Calculated properties

crystal; symmetry; system; functional; remark; result
3R-MoSe₂; -; [112̄0] axis strained uniaxially by -2%; GFN1-xTB (tight binding); doubtful: it relaxed to a cell whose proportions differ from the given one's by over 8%; lowest optical phonon at the zone centre (negative if imaginary) 130.6 cm⁻¹
Pt2 S2 Se4 Ti1; P3m1; -; r2SCAN+rVV10; -; lowest optical phonon at the zone centre (negative if imaginary) 26.23 cm⁻¹
Ca2HgCuP2; P-6m2; -; DFT-LDA; -; lowest optical phonon at the zone centre (negative if imaginary) -129.9 cm⁻¹
HfNiSi2; P4/nmm; -; GGA-PBEsol; -; "lowest optical phonon at the zone centre (negative if imaginary) 110.4 cm⁻¹; resistivity from phonons at 300 K (in the basal plane) 17.81 μΩ cm; resistivity from phonons at 300 K (along c) 31.89 μΩ cm; electron-phonon coupling constant λ 0.297; electrons' mean free path at 300 K 6.910 nm"
stannite Cu2HgGeS4; I-42m; +1% biaxial strain in the (110) plane, other dimensions held; r²SCAN; -; lowest optical phonon at the zone centre (negative if imaginary) 44.84 cm⁻¹
SiTe2; Ibam; +0.75% biaxial strain in the (001) plane; rVV10; -; lowest optical phonon at the zone centre (negative if imaginary) 44.01 cm⁻¹
Ga4Pb; I4/m; on the lattice of Al4Pb; optB88-vdW; doubtful: the pseudopotential, basis or grid may have caused an error; lowest optical phonon at the zone centre (negative if imaginary) 70.63 cm⁻¹
Al4 Ni1 Pb1; P4/mmm; -; GGA-PBEsol; -; lowest optical phonon at the zone centre (negative if imaginary) 77.66 cm⁻¹
ZrWS2Te2; P3m1; at 6 GPa; rVV10; -; lowest optical phonon at the zone centre (negative if imaginary) 32.28 cm⁻¹
beta1-Ni₃Si; -; sheared by +2.25% between the [110] and [001] axes; MACE-MPA-0 (machine-learned potential); -; lowest optical phonon at the zone centre (negative if imaginary) 161.7 cm⁻¹
BaMgPd2Zn2; P-3m1; -; HSE; -; lowest optical phonon at the zone centre (negative if imaginary) 57.74 cm⁻¹
Ga1 P1 Sc2; Cmcm; under biaxial strain of -0.5% in the (001) plane; GGA-PBEsol; -; lowest optical phonon at the zone centre (negative if imaginary) 78.67 cm⁻¹
Re3 Si4; I4/mmm; -; GGA-PBEsol; -; lowest optical phonon at the zone centre (negative if imaginary) 70.10 cm⁻¹
TaRuAs; F-43m; -; GGA-PBEsol; -; "lowest optical phonon at the zone centre (negative if imaginary) 180.4 cm⁻¹; birefringence (extraordinary less ordinary index) 0.000"
Al1 Cu1 Rh2; P4mm; -; HSE; -; lowest optical phonon at the zone centre (negative if imaginary) 143.1 cm⁻¹
Bi5 O12 Sb1 W1; P1; (010) biaxial strain, ε_∥ = +4.5%, ε_⊥ = 0; r²SCAN; -; "lowest optical phonon at the zone centre (negative if imaginary) 47.96 cm⁻¹; mean electronic relative permittivity 5.221; long-wavelength refractive index (mean over directions) 2.285"